First-principles data

1. A15 Nb3Bi: DFT (r2SCAN) mean atomic volume 19.2 Å³/atom